crystal, symmetry, system, functional, remark, result
"La–Ga co-doped polar o-phase Hf0.5Zr0.5O2 (Pca2_1) with La on 6.25% and Ga on 6.25% of cation sites, compensated by vacancies on 3.12% of O sites", -, "stress-free, one quasi-random Hf14Zr14La2Ga2O62 cell", DFT (PBEsol), not checked against measurements, orientationally averaged ε∞ 5.24
quartz (SiO2), P3_221, "Mg_Si-F_O complex, charge 0, spin 1/2, about C1 symmetry", DD-PBE0 on HSE06 geometries, "HSE06, which gave the structure, may spread the hole too far", total fluorine spin population 0.00 electrons; total magnesium spin population 0.00 electrons; total oxygen spin population 1.01 electrons; total silicon spin population -0.01 electrons
Y on the Hf sublattice paired with a missing O atom at the 180° ferroelectric domain wall on (010) in polar orthorhombic (Pca2₁) Hf0.5Zr0.5O2, -, "with the tetragonal pattern reversed and the polar layers in register, which is locally Pbca, cations ordered in planes that alternate along c, charge +1, defect at (0, 0, 0) and (-0.25, -0.25, 0.25) of the non-polar parent's cell, 3-fold O site, one defect per 53 Å² of wall, wall moving with oxygen crossing the cation plane", LDA on r2SCAN+rVV10 geometries, not checked against measurements, activation energy for motion of an equal area of pristine domain wall 0.766 eV
bare α-Al2O3 (0001) substrate, -, "surface Al atom (bonded to 3 O, and to F of the adsorbate; 0.2 Å above the adsorbate-free surface's top heavy atom) beside intact adsorbed octafluorocyclobutane, coverage 0.73 per nm²", r2SCAN ΔSCF on r2SCAN+rVV10 geometries, "its lab check passed, but had no case like this; its calibration, in a metal, may not carry over", aluminum 2p3/2 ionisation energy referred to the adsorbate-free surface's vacuum level after calibration against a single measured line 79.07 eV
clean Si(001)-2×1, -, "neutral As atom on Si's site, 2.36 nm² cell", r2SCAN+rVV10, this method missed its lab check, "E_seg, 9th → 6th layer (negative if favorable) -0.12 eV"
CaHfO3 perovskite, -, "(110) film at +2% biaxial strain, space group Pnma", DFT-LDA, not checked against measurements, "strain energy referenced to the fully relaxed, stress-free cell 26.1 meV per formula unit; mean in-plane stress (positive for tension) 3.7 GPa"
Si(001)/SiO2/Hf0.5Zr0.5O2 stack, -, model's 6 Hf atoms bonded to seven O in the amorphous Hf0.5Zr0.5O2 in a stack, PBEsol on HSE06 geometries, atoms' shifts narrowly missed their lab check; one small model of the interface; the frozen core made Hf's shifts 21% too large in test molecules, "mean Hf 4f chemical shift (initial state) from the average binding energy in the bulk-like region of the amorphous Hf0.5Zr0.5O2 -0.01 eV; min ΔEB(Hf 4f, initial state) relative to the amorphous Hf0.5Zr0.5O2 interior mean -0.26 eV; max. initial-state Hf 4f BE shift (vs. mean BE inside the a-Hf0.5Zr0.5O2) 0.30 eV"
4H-SiC, -, "N_i-C_i complex, 4H polytype, charge +1, on the Si site with 4 C at 1.89 to 1.90 Å and the C site with 4 Si at 1.88 to 1.90 Å, atom: C with 2 C at 1.34 to 1.42 Å and 1 Si at 1.71 Å, part of the defect", r2SCAN ΔSCF, such values missed their lab check, "C 1s BE shift referenced to the mean over C sites in the pristine host 0.80 eV; initial-state component of the C 1s XPS chemical shift, referenced to the mean of all carbon sites in the defect-free crystal 0.59 eV; final-state contribution to the C 1s core-level shift relative to the average over C sites in the perfect crystal 0.21 eV"